Calculated properties

We ran r2SCAN+rVV10 on CsKTlSb [Amm2] and found that its energy above hull (E_hull) is 53 meV per atom, its E_coh is 2.14 eV/atom, its mass density is 4.71 g/cm^3 and its energy of formation including the spin-orbit interaction is -0.451 eV/atom.